Computed values

Crystal & Case & Theory & Remark & Result \\
\hline
SiO₂ (amorphous, 1.4 free OH/nm²) & one impact of a neutral 5 eV Cl atom, perpendicular impact, aimed 0.34 Å laterally from an O atom 0.6 Å beneath the top and 1.46 Å from a Si atom 1.2 Å beneath the top, 0 K slab, at the instant of greatest force on the projectile & r2SCAN molecular dynamics & one trajectory, not a mean; a learned potential made the glass & force on the projectile 8.0 eV/Å; distance from the projectile to the nearest O atom 1.82 Å; depth of the projectile (below the host's highest atom, negative above it) -0.96 Å \\
bare W(110) & one impact of a neutral 25 eV Kr atom, incident along the normal, aimed at a point 0.1 Å from the highest W atom, on a line that passes 0.10 Å from W at the top and 1.48 Å from W 2.1 Å below the top, slab at 0 K, at the moment of the greatest force on the projectile & r2SCAN molecular dynamics & one trajectory, not a mean & force on the projectile 66.4 eV/Å; distance from the projectile to the nearest W atom 1.66 Å; depth of the projectile (below the host's highest atom, negative above it) -1.55 Å; kinetic energy of the projectile 1.45 eV \\